Calculated properties

[r2SCAN+D3(BJ)] Cd₃Hg₂S₅ in R3m, -2% uniaxial strain along [0001]: strain-induced change in total energy = 1.953 meV atom⁻¹, uniaxial tensile stress (negative in compression) = -1.214 GPa
[MACE-MPA-0 (machine-learned potential)] Nb₄Mo₃Pt in Pmmm, +4.5% biaxial strain in the (001) plane: strain-induced change in total energy = 62.30 meV atom⁻¹, average in-plane normal stress (+ tensile, − compressive) = 12.02 GPa
[PBEsol] Ga₃P₂As in P3m1, +3% biaxial strain in the (0001) plane, other dimensions held: strain-induced change in total energy = 20.51 meV atom⁻¹, average in-plane normal stress (+ tensile, − compressive) = 5.206 GPa
[r2SCAN+D3(BJ)] Cs₂SeI₄ in I4/mmm, -1.2% biaxial strain in the (001) plane: strain-induced change in total energy = 0.710 meV atom⁻¹, average in-plane normal stress (+ tensile, − compressive) = -0.188 GPa
[MS-PBEl] CdHg₂Zn₂Se₅ in R3m, +2.4% biaxial strain in the (0001) plane: strain-induced change in total energy = 8.279 meV atom⁻¹, average in-plane normal stress (+ tensile, − compressive) = 2.007 GPa
[r2SCAN] YSc2InN4 in P4/mmm, +2% biaxial strain in the (001) plane: strain-induced change in total energy = 10.86 meV atom⁻¹, average in-plane normal stress (+ tensile, − compressive) = 6.793 GPa
[PBEsol] CaCdZn₂S₄ in Amm2, +0.75% uniaxial strain along [100]: strain-induced change in total energy = 0.241 meV atom⁻¹, uniaxial tensile stress (negative in compression) = 0.446 GPa
[PET-MAD-S 1.6 (machine-learned potential)] LaPdZnGe2 in I-4m2, +1% biaxial strain in the (110) plane: strain-induced change in total energy = 1.534 meV atom⁻¹, average in-plane normal stress (+ tensile, − compressive) = 1.297 GPa